DFT results

With r2SCAN, we obtain for C on As's site next to Te on As's site in zinc-blende AlAs [F-43m] (charge 0, Cs symmetry, local vibrational mode: the 8th highest of 13 found about its light atoms, mostly of atoms other than the defect's C, in a phonon gap) (remark: further local modes may be missing) a fraction of the mode's kinetic energy on an Al atom 2.03 Å from the defect's C (largest fraction among 3 such atoms) of 0.29, a kinetic energy distribution (KED) fraction for the 2nd most contributing of 3 Al atoms located 2.03 Å from the defect C of 0.16, a normalised kinetic energy distribution (KED) weight of the Al atom contributing more to the mode out of 2 nearby of 0.08, a kinetic energy distribution (KED) fraction for the 3rd most contributing of 3 Al atoms located 2.03 Å from the defect C of 0.04, a modal KE fraction (Al neighbour, 2.00 Å from defect C) of 0.03 and a modal KE fraction (nearby Al, lower value of 2) of 0.02. With r2SCAN, we obtain for tungsten diffusion along the [001]-tilt Σ13 (510) symmetric grain boundary in bcc Mo (remark: this method missed its lab check) an energy change on segregation from the lowest-energy site in bulk Mo (negative if energetically favourable) of 0.00 eV. Calculations on the reaction CH3CH(CH3)OH* → CH3C(CH3)OH* + H* on Ru(0001) precovered with 1.3 hfac per nm² (1.59 nm² cell, hfac: hexafluoroacetylacetonate) with harmonic transition-state theory on rev-vdW-DF2 (remark: this method missed its lab check on clean surfaces' barriers; any barrier to entering the layer is left out; may be too fast, as any rise to the separated fragments isn't counted) yield a log10 of the unblocked reaction probability per gas-surface encounter at 300 °C (no blocking by the layer) of -0.2. With rev-vdW-DF2, we obtain for H_Si in C54-TiSi2(131) (Si/Ti termination, site depth 4.6 Å) (axes a < b < c, H sits at the side of the vacancy, whose formation is included) a h_H above the clean-surface top atomic plane of -4.85 Å, an off-center displacement of H of 1.09 Å, a shortest H–Ti distance of 1.89 Å, a shortest H–Si distance of 2.14 Å, a net charge on hydrogen (Bader partitioning) of -0.45 e and a maximal displacement magnitude among host atoms of 0.17 Å. Calculations on Pt on Ga's site in zinc-blende GaP [F-43m] with HSE06 yield a maximum stable charge state of 1 e. With PBEsol ΔSCF on r2SCAN geometries, we obtain for the complex formed by aluminum-site magnesium and aluminum-site yttrium in wurtzite aluminum nitride (charge -1, atom: N with 2 Al at 1.81 Å, 1 Mg at 2.03 Å and 1 Y at 2.12 Å, 2.0 Å from the defect) (remark: such values missed their lab check) a ΔEB(N 1s) relative to the perfect crystal of -1.59 eV. Calculations on Zn on C's site in C [Fd-3m] (charge 0, spin 1, about C2v symmetry, nucleus: C with 4 C at 1.53 to 1.55 Å, 4.53 Å from the atom with the most spin, mean of 4 alike) with r2SCAN on HSE06 geometries (remark: in a test radical the isotropic part was over 25% off the all-electron value) yield an isotropic ¹³C hyperfine coupling constant of 6.12 MHz and a b(¹³C) (where A∥ = a + 2b) of 1.24 MHz. With rev-vdW-DF2, we obtain for CH3C(CH2)OH adsorbed on Al/Cu-terminated η2-CuAl(001) (axes b < c < a) (remark: this method missed its lab check) an adsorption energy (negative values indicate binding) of -1.71 eV and a formation energy relative to CH4(g), H2O(g) and H2(g) of 1.64 eV.